DFT results

crystal	space group	theory	remark	energy of mixing from WMoO6 and WCrO6 in the Amm2 structure [meV/atom]
W2CrMoO12	Pmm2, no. 25	PBEsol	doubtful: the cell and its end members may not have kept one structure	17.07